DFT results

With rev-vdW-DF2, we obtain for Mo(PF₃)₃_ads → Mo(PF₃)₂_ads + PF₃_ads on Mo₂N(001) (β phase, Mo/N surface termination) (remark: an earlier saddle may be higher; further bonds break past the saddle) a breaking Mo-P bond distance at the TS of 3.85 angstrom, a ν_imag of the transition state (magnitude, slab frozen) of 23 1/cm, a q_Bader(ads) at the TS of -1.20 e and a ΔE_ZPE‡ for the forward reaction of -0.05 eV.